* MgZn3Se2Te2 (P3m1), at 4 GPa: HSE06 hybrid DFT cell length a 4.119 angstrom, unit-cell edge length c 13.74 angstrom, density 5.209 g/cm3, nearest-neighbor distance averaged over all atoms 2.500 angstrom, minimum first-shell coordination distance d_min of Mg 2.652 angstrom, longest Mg bond length in the first coordination shell 2.716 angstrom
* intermetallic RhPd₅ (P4/mmm), (100) biaxial strain, ε∥ = -3%, ε⊥ = 0: HSE06 hybrid DFT (remark: without LO-TO splitting) maximum zone-center phonon frequency (no LO-TO splitting) 265 1/cm
* BeAuVO4 (I-4): GGA-PBEsol lowest optical phonon frequency at Γ (imaginary shown as negative) -80.62 1/cm
* Nb3Ni2 (I4/mmm), on the lattice of Nb3Pd2: r2SCAN meta-GGA nearest-neighbor distance averaged over all atoms 2.795 angstrom, Ni-site bond length averaged over the 12 nearest neighbours 2.810 angstrom
* intermetallic Ta₃W₂Cu (P4/mmm): SOGGA cell volume per atom 15.9 A^3/atom
* TaAuAl (P4/nmm): GGA-PBEsol room-temperature resistivity 27.8 μΩ cm
* BaMgC₂O₆ (R3̄): MACE-MPA-0+D3(BJ) (machine-learned potential) single-crystal elastic constant C44 22.02 GPa, Poisson's ratio νH in the Hill approximation 0.304, longitudinal sound velocity vl (polycrystalline) 5.448 km/s, isotropic aggregate VS 2.891 km/s, Debye temperature (elastic) 414.8 K
* tin sulfide (Sn₂S) (P6₃/mmc): HSE06 hybrid DFT electronic density of states near the Fermi level (within about 0.2 eV) 0.280 states/eV per atom
* Mg₄Cd₂TeSe₅ (P1), under uniaxial strain of +1% in the [001] direction: r2SCAN meta-GGA strain energy per atom 0.406 meV/atom, applied uniaxial stress (σ > 0 for tension) 0.465 GPa
* Ga5AlN2P4 (P3m1), +1.6% biaxial strain in the (11-20) plane: GGA-PBEsol strain energy per atom 5.220 meV/atom, mean in-plane stress σ∥ (positive = tensile) 3.049 GPa
* BaPdGe3 (I4mm), -3% uniaxial strain along [110], other dimensions held: HISS electronic density of states near the Fermi level (within about 0.2 eV) 0.295 states/eV per atom, strain energy per atom 8.952 meV/atom, applied uniaxial stress (σ > 0 for tension) -4.477 GPa
* strontium nickel copper antimonide (Sr₂NiCuSb₂) (P6̄m2), +1.2% (0001) biaxial strain: PBEsol+DMFT largest local d moment surviving at long times in the paramagnet 0.387 Bohr magnetons, largest instantaneous d-shell moment m_inst 0.953 Bohr magnetons, mass enhancement factor 2.048
* AlBN₂ (Pmc2₁), under 4 GPa: GGA-PBEsol (remark: without LO-TO splitting) maximum zone-center phonon frequency (no LO-TO splitting) 1022 1/cm
* AgIn2S3I (Cm): GGA-PBEsol K0 31 GPa
* Sn₂GePb₅ (Cmm2): MS-PBEl calculated Eg 0.00 eV
* Ta5TiCN5 (P3m1): HSE06 hybrid DFT electronic density of states near the Fermi level (within about 0.4 eV) 0.327 states/eV per atom